Computed values

crystal, system, functional, remark, vertical rise of the escaping fragment at 16.85 fs [Å], vertical rise of the escaping fragment at 34.72 fs [Å], vertical rise of the escaping fragment at 55.72 fs [Å], vertical rise of the escaping fragment at 82.72 fs [Å], vertical rise of the escaping fragment at 109.72 fs [Å], vertical rise of the escaping fragment at 147.46 fs [Å]
"initially bare monoclinic HfO2(-111), then modified (O replaced by 2 F: 10.7 per nm²)", "recoil ejection of HfF2 from the surface, kick along the outward normal to the group HfF2 as a whole, which has 4 Hf-F bonds to the surface and whose Hf lies 1.63 Å below the highest atom, 1.31 nm² cell at 0 K, one trajectory after a recoil of 10.88 eV, the departing fragment being the kicked atoms with any ligands that hung on them, less any that have broken away", r²SCAN molecular dynamics, "may be off, as the trajectory didn't conserve energy well", 0.51, 1.01, 1.52, 2.05, 2.51, 3.03